{"compound": "LaCoPdP2", "space_group": "P4/nmm", "method": "DFT-r2SCAN", "shear modulus [GPa]": 75.4, "Young's modulus [GPa]": 193, "Poisson ratio": 0.28, "density [g/cm³]": 7.48, "hydrostatic bulk modulus [GPa]": 145, "universal anisotropy index": 0.13}
{"compound": "Cu3Se8", "space_group": "R-3", "method": "DFT-r2SCAN", "unscreened plasma energy of free electrons [eV]": 3.57, "least unscreened plasma energy over polarisations [eV]": 3.46, "lowest plasmon [eV]": 19.80, "sunlight absorbed by an opaque piece [%]": 54, "daylight through a 10 nm film [%]": 56, "width of hyperbolic range [eV]": 0.00}
{"compound": "CdGa2Br2Cl2", "space_group": "C2/m", "method": "r²SCAN+rVV10 shifted to the HSE06 gap", "refractive index at 589 nm (nearly perpendicular to the ab plane)": 2.22, "refractive index at 589 nm (along b)": 2.28, "refractive index at 589 nm (at 5° from a)": 2.33}
{"compound": "KNiInCl6", "space_group": "P312", "method": "DFT-HSE06", "calculated least direct gap [eV]": 4.99}